First-principles data

formula, symmetry, system, theory, density of states within about 0.4 eV of the Fermi energy [states/eV per atom]
Nb₄Ta₄CN₃, P3m1, "neutral vacancy on the N sublattice (site 1 of 3), simulation box of 48 atoms", BEEF-vdW, 0.487